Compound; Space group; Case; Method; Seebeck coefficient S at 300 K and zero doping for a scattering rate proportional to the density of states [μV K⁻¹]
InSbTe3; R3m; temperature: 300, bands: hse06; Boltzmann transport with scattering in proportion to the density of states (r2SCAN's bands fitted to HSE06's, with spin-orbit coupling); 69
BiSb3Te6; R3m; temperature: 300, bands: hse06; Boltzmann transport with scattering in proportion to the density of states (r2SCAN's bands fitted to HSE06's, with spin-orbit coupling); -60